compound, space group, system, theory, remark, result
4H-germanium, -, "+2.25% biaxial strain in the (0001) plane, other dimensions held", GFN1-xTB (tight binding), -, E_strained − E_unstrained 11.95 meV per atom; ⟨σ_∥⟩ (tension positive) 3.262 GPa
Cs3NbAl2C3, P-62m, +6.75% shear strain between [1-100] and [11-20], PBE, -, E_strained − E_unstrained 10.26 meV per atom; shearing stress (τ) 2.320 GPa
zinc-blende aluminum arsenide, F-43m, -1% biaxial strain in the (001) plane, GFN1-xTB (tight binding), -, E_strained − E_unstrained 1.052 meV per atom; ⟨σ_∥⟩ (tension positive) -0.808 GPa
YInF6, P4/mmm, +0.75% biaxial strain in the (110) plane, PET-MAD-S 1.6 (machine-learned potential), -, E_strained − E_unstrained 0.901 meV per atom; ⟨σ_∥⟩ (tension positive) 0.998 GPa
CrFeCo2N4, Cm, -1% biaxial strain in the (001) plane, MACE-MPA-0 (machine-learned potential), -, E_strained − E_unstrained 0.897 meV per atom; ⟨σ_∥⟩ (tension positive) -1.467 GPa
ordered In0.5Ga0.5Se0.75Te0.25, Cm, "+3% biaxial strain in the (100) plane, other dimensions held", LDA, -, E_strained − E_unstrained 15.09 meV per atom; ⟨σ_∥⟩ (tension positive) 2.786 GPa
CsSnI2Br, P4/mmm, +0.8% biaxial strain in the (001) plane, LDA, doubtful, E_strained − E_unstrained 0.847 meV per atom
Hf2ZrTiO8, I-4, +2.4% biaxial strain in the (100) plane, PBEsol, -, E_strained − E_unstrained 9.490 meV per atom; ⟨σ_∥⟩ (tension positive) 6.184 GPa
TiPtNi2Si4, Pm, +0.75% uniaxial strain along [001], PET-OMat-S (machine-learned potential), doubtful: it relaxed to a cell whose proportions differ from the given one's by over 8%, "E_strained − E_unstrained 0.223 meV per atom; σ (uniaxial, tension positive) 0.728 GPa"
ZrSnSe4, -, "2D form, -0.75% biaxial strain in its plane", PET-MAD-S 1.6 (machine-learned potential), -, "E_strained − E_unstrained 1.151 meV per atom; average in-plane stress σ_2D (+ tensile, − compressive) -0.586 N/m"
ordered W0.25Mo0.75O3, -, "2D form, +1% biaxial strain in its plane", PET-MAD-S 1.6 (machine-learned potential), -, "E_strained − E_unstrained 1.628 meV per atom; average in-plane stress σ_2D (+ tensile, − compressive) 1.504 N/m"
Pd3IrPt2Ge3, Pm, +1.5% biaxial strain in the (010) plane, PBEsol, doubtful, E_strained − E_unstrained 2.715 meV per atom
ordered Sn0.125Ge0.125Si0.75O2, C2, -1% biaxial strain in the (010) plane, PET-OMat-S (machine-learned potential), -, E_strained − E_unstrained 0.404 meV per atom; ⟨σ_∥⟩ (tension positive) -0.412 GPa
ordered YTa0.5Nb0.5O4, C2, -1.5% uniaxial strain along [010], PW91, -, "E_strained − E_unstrained 1.658 meV per atom; σ (uniaxial, tension positive) -2.889 GPa"
IGZO, R3m, "+2% uniaxial strain along [11-20], other dimensions held", MACE-MPA-0 (machine-learned potential), -, "E_strained − E_unstrained 3.294 meV per atom; σ (uniaxial, tension positive) 4.268 GPa"
NbVO5, Cm, +1.2% biaxial strain in the (010) plane, PBEsol, -, E_strained − E_unstrained 2.056 meV per atom; ⟨σ_∥⟩ (tension positive) 2.259 GPa
ordered AlP0.4As0.6, R3m, +0.5% biaxial strain in the (0001) plane, PET-OMat-S (machine-learned potential), -, E_strained − E_unstrained 0.529 meV per atom; ⟨σ_∥⟩ (tension positive) 0.775 GPa
Mg4TeO7, F-43m, "-3.6% biaxial strain in the (001) plane, other dimensions held", PET-OMat-S (machine-learned potential), -, E_strained − E_unstrained 29.04 meV per atom; ⟨σ_∥⟩ (tension positive) -10.28 GPa
rock-salt lanthanum phosphide, Fm-3m, -2.4% biaxial strain in the (001) plane, PET-OMat-S (machine-learned potential), -, E_strained − E_unstrained 18.62 meV per atom; ⟨σ_∥⟩ (tension positive) -4.779 GPa
ReCrO4, Immm, +1.5% uniaxial strain along [001], MACE-MPA-0 (machine-learned potential), -, "E_strained − E_unstrained 2.122 meV per atom; σ (uniaxial, tension positive) 4.110 GPa"
Si5C4Ge, Imm2, "-3% uniaxial strain along [010], other dimensions held", PET-OMat-S (machine-learned potential), -, "E_strained − E_unstrained 12.51 meV per atom; σ (uniaxial, tension positive) -11.58 GPa"
SiO2, P3121, +3.6% biaxial strain in the (0001) plane, r2SCAN, -, E_strained − E_unstrained 8.599 meV per atom; ⟨σ_∥⟩ (tension positive) 2.805 GPa
ordered Al0.75In0.25P, P-43m, +1% biaxial strain in the (001) plane, GFN1-xTB (tight binding), -, E_strained − E_unstrained 1.248 meV per atom; ⟨σ_∥⟩ (tension positive) 0.875 GPa
ordered Ge2.5Si0.5N4, Pm, -0.5% uniaxial strain along [010], PBEsol, -, "E_strained − E_unstrained 0.381 meV per atom; σ (uniaxial, tension positive) -1.968 GPa"